Ta4AsTe5 [C2/m, no. 12]
functional: r2SCAN+rVV10
net spin moment: 0.0 μB/atom

ReK2I2Cl4 [I4/mmm, no. 139]
functional: r2SCAN+rVV10
net spin moment: 0.0 μB/atom

Ba2BiNbO6 [I4/m]
functional: r2SCAN
net spin moment: 0.0 μB/atom

Ti2NiC2 (titanium nickel carbide) [I4/mmm, no. 139]
functional: r2SCAN
net spin moment: 0.0 μB/atom

CuAgIBr [P63mc, no. 186]
functional: r2SCAN+rVV10
net spin moment: 0.0 μB/atom

NbTe2Cl5 [P-1, no. 2]
functional: r2SCAN+rVV10
remark: the magnetic order is undecided
net spin moment: 0.0 μB/atom

Na2MnF4 (sodium manganese fluoride) [P1, no. 1]
functional: r2SCAN
remark: the magnetic order is undecided
net spin moment: 0.2 μB/atom

HfBi2O4Te [P4/mmm, no. 123]
functional: r2SCAN
net spin moment: 0.0 μB/atom